{"compound": "tetragonal K₄WO₅", "space_group": "I4, No. 79", "method": "r2SCAN meta-GGA", "volume per atom [Å^3/atom]": 17.6}